Computed values

We ran HSE06 on Zn$_2$ScLa in P4/mmm, no. 123 and found that its density of electronic states g(E) within roughly 0.2 eV on either side of the Fermi level is 0.792 states/eV per atom and its average band velocity magnitude at E$_F$ is 3.348 10⁵ m/s.
We ran PBEsol on Rb2CaThO4 in P2/m (remark: without LO-TO splitting) and found that its highest optical phonon frequency at Γ is 520 1/cm.
We ran LDA on AgCd in R$\bar{3}$m, no. 166 and found that its out-of-plane (c-axis) ρλ product is 9.322 10⁻¹⁶ Ω m².
When VZrTi$_2$Ge$_2$ in P$\bar{4}$m2, no. 115 (-1.5% biaxial strain in the (001) plane) is calculated with r2SCAN, the average volume per atom is 16.4 Å³/atom.